According to EAM (force field), rhombohedral Al₃Pt₂Co₃ (R3̄m, no. 166) has a Hill-averaged shear modulus G_H of 22.26 GPa, a Hill Young's modulus E_H of 63.36 GPa, a single-crystal elastic constant C11 of 220.2 GPa, a single-crystal elastic constant C12 of 127.6 GPa, a single-crystal elastic constant C13 of 94.68 GPa and a single-crystal elastic constant C33 of 176.5 GPa. At the r²SCAN+rVV10 level, wurtzite MgTe (P6₃mc, no. 186) (sheared by +3.6% between the [11̄00] and [112̄0] axes) shows an average electron effective mass of 0.19 m_e. At the r2SCAN level, tetragonal GaIr₄Sc₅ (P4/mmm, no. 123) (fixed Sc₅Co₄Ga cell) shows a mean nearest-neighbour distance of 2.752 Å and an avg. NN distance at the Ir site (8 neighbors) of 2.756 Å. According to PBEsol, rhombohedral Al₅CuCo₄ (R3̄m, no. 166) ((0001)-plane biaxial strain: +3%) has a DOS within ~0.2 eV of E_F of 0.602 states/eV per atom, an elastic strain energy of 24.77 meV atom⁻¹ and a mean in-plane stress σ_∥ (positive = tensile) of 10.83 GPa. According to r2SCAN, monoclinic NiHf₂Si₂ (C2/m, no. 12) (+2.4% (001) biaxial strain, out-of-plane dimension fixed) has a DOS within ~0.2 eV of E_F of 0.502 states/eV per atom and a mean in-plane stress σ_∥ (positive = tensile) of 8.502 GPa. According to optB88-vdW, orthorhombic Co₄Y₃As₄ (Immm, no. 71) has a DOS within ~0.4 eV of E_F of 0.748 states/eV per atom. According to r²SCAN+rVV10, trigonal Sn₄Cu₃Co (P3̄m1, no. 164) has a DOS within ~0.2 eV of E_F of 0.385 states/eV per atom. At the BLYP level, cubic AlPd₃ (Fm3̄m, no. 225) (remark: doubtful: it includes the strain energy of another functional's geometry) shows a ΔE_f of -0.55 eV per atom.